Simulation summary

MACE-MPA-0 (machine-learned potential) run on hexagonal TaMoN2 in P-6m2 finished: bulk modulus K = 380 GPa
PET-OMat-S (machine-learned potential) run on tetragonal CuZn2AlSe4 in I-42m (remark: without LO-TO splitting) finished: highest optical phonon frequency at Γ = 336 cm^-1
GGA-PBE run on rhombohedral zinc silicon nitride in R-3m, -2% biaxial strain in the (0001) plane finished: energy relative to the unstrained structure = 14.01 meV per atom, average in-plane stress (tensile positive) = -13.05 GPa
MACE-MPA-0+D3(BJ) (machine-learned potential) run on BaSrOSe in P4/mmm (remark: without LO-TO splitting) finished: highest optical phonon frequency at Γ = 188 cm^-1
GGA-PBE run on TiMoPt2Ni2 in C2/m finished: unit-cell edge length a = 8.789 Å, lattice parameter b = 2.761 Å, unit-cell parameter c = 7.587 Å, crystallographic density Dx = 12.82 g cm⁻³, average nearest-neighbor distance ⟨dNN⟩ = 2.637 Å, conventional unit cell angle β = 113.5 degrees
PET-OMAD-S (machine-learned potential) run on orthorhombic Al8PAs6Sb in Pmm2 finished: lowest optical-branch frequency at the BZ center (negative for an imaginary mode) = 72.85 cm^-1
DFT-LDA run on tetragonal Co2Cu in I4/mcm finished: magnetic moment = 1.06 μ_B/atom
GGA-PBEsol run on rhombohedral ScBi2GaO6 in R-3, -3% biaxial strain in the (0001) plane finished: electron effective mass m* = 0.42 m0
GGA-PBE run on Sr2SnTiO6 in Pmm2 finished: average volume per atom = 13.2 Å^3/atom
MACE-MPA-0+D3(BJ) (machine-learned potential) run on tetragonal silicon disulfide in I-42d finished: lowest optical-branch frequency at the BZ center (negative for an imaginary mode) = 111.1 cm^-1
MACE-MPA-0 (machine-learned potential) run on GeScInSe4 in I-4m2, -2% uniaxial strain along [001] finished: energy relative to the unstrained structure = 2.960 meV per atom, uniaxial stress (tension positive) = -2.008 GPa
HSEsol+SOC run on tetragonal SrCdO2 in P4/mmm, on the lattice of CaCdO2 finished: calculated electronic band gap = 1.64 eV
GGA-PBE run on trigonal Sn2GeSeTe2 in P-3m1 finished: unit-cell edge length a = 4.356 Å, unit-cell parameter c = 10.67 Å, crystallographic density Dx = 6.102 g cm⁻³, average nearest-neighbor distance ⟨dNN⟩ = 3.033 Å, minimum first-shell coordination distance d_min of Te = 3.026 Å, first-shell Te bond distance (max.) = 3.179 Å
GGA-PBE run on monoclinic Sr2PtPd3As4 in Cm, -2.4% biaxial strain in the (001) plane finished: first-shell Pt bond distance (max.) = 2.729 Å, (001) out-of-plane strain = 2.458 %
r²SCAN run on Cu2SbPSe6, freestanding sheet (remark: doubtful) finished: WF = 4.90 eV
PET-MAD-S 1.6 (machine-learned potential) run on orthorhombic Ga2AlAs2Sb in Imm2 finished: average volume per atom = 24.9 Å^3/atom
SevenNet-l3i5 (machine-learned potential) run on tetragonal NaLaVO4 in I4mm, +3.6% shear strain between [001] and [100] finished: energy relative to the unstrained structure = 2.482 meV per atom, τ_shear = 1.686 GPa
HSE06@PBE run on cubic perovskite cesium calcium fluoride in Pm-3m, +3% biaxial strain in the (001) plane finished: calculated electronic band gap = 8.72 eV
GGA-PBEsol run on orthorhombic Al2Ga2PSb3 in Amm2, at 1.5 GPa finished: average volume per atom = 26.0 Å^3/atom
revPBE run on Ni2NBr in P3m1, at 10 GPa finished: average volume per atom = 13.7 Å^3/atom
DFT-LDA run on trigonal Ba3SrNb2O9 in P-3m1 finished: directionally averaged hole effective mass (harmonic mean) = 1.624 m0
RPBE run on C15 ZrCr2 in Fd-3m finished: near-Fermi-level density of states (DOS, window half-width ≈ 0.2 eV) = 0.650 states/eV per atom
GGA-PBE run on trigonal Y3GaN4 in P3m1 finished: crystallographic density Dx = 4.901 g cm⁻³, average nearest-neighbor distance ⟨dNN⟩ = 2.162 Å, unit-cell edge length a = 3.764 Å, unit-cell parameter c = 10.84 Å, mean distance d_avg of the 4 nearest atoms from the Y site = 2.256 Å
DFT-LDA run on V2PAsS6 in Cm finished: magnetic moment = 0.40 μ_B/atom
SevenNet-l3i5 (machine-learned potential) run on hexagonal CoMn in P-6m2 finished: ΔHf = -0.07 eV per atom
SevenNet-l3i5 (machine-learned potential) run on cubic Mo6AlSi in Pm-3 finished: ΔHf = -0.32 eV per atom
rVV10 run on trigonal WTi3Se5Te3 in P3m1, at 2 GPa finished: unit-cell edge length a = 3.527 Å, unit-cell parameter c = 25.87 Å, crystallographic density Dx = 6.583 g cm⁻³, average nearest-neighbor distance ⟨dNN⟩ = 2.652 Å, minimum first-shell coordination distance d_min of Se = 2.589 Å, first-shell Se bond distance (max.) = 2.603 Å
GGA-PBE run on HfSiGe2 in Pm finished: lowest optical-branch frequency at the BZ center (negative for an imaginary mode) = 34.32 cm^-1
r²SCAN+rVV10 run on spinel manganese thiochromite in Fd-3m (remark: not the ground state) finished: electron effective mass m* = 0.57 m0
r²SCAN+D3(BJ) run on LiCuBr2 in P-4m2, +1.5% biaxial strain in the (001) plane finished: calculated direct band gap = 2.167 eV
GGA-PBE run on trigonal ordered Ge0.25Si0.75O2 in P312, P312 order with 50% unlike pairs (remark: doubtful: it includes the strain energy of another functional's geometry) finished: ΔHf = -2.49 eV per atom
MACE-MPA-0 (machine-learned potential) run on monoclinic Ti2HfO5 in Cm, +2.4% biaxial strain in the (001) plane finished: energy relative to the unstrained structure = 6.305 meV per atom, average in-plane stress (tensile positive) = 3.022 GPa